At the r2SCAN+U level, CsCr2SnO8 [C2/m] shows a m(Cr) of 0.42 Bohr magnetons.
According to r2SCAN+U+rVV10, CdMnCl4 [R-3m] has a m(Mn) of 4.52 Bohr magnetons.